Calculated properties

When a (100) surface slab of YRh₂Ga₂ (thickness ≈ 8 Å, indices referred to the ordered cell) is calculated with r²SCAN, the E_vac − EF is 4.02 eV.
We ran r²SCAN on a (101)-oriented surface of Sn₄SbAs₂ (I-42m) (t_film = 5.2 Å) and found that its E_vac − EF is 4.56 eV.
When the (11-20) surface of Zr2Mo2C3 (R3m) (7.9 Å film) is calculated with PBEsol, the E_vac − EF is 3.48 eV.
When the (110) surface of UNi2Sn (Fm-3m) (4.5 Å film) is calculated with LDA, the E_vac − EF is 3.78 eV.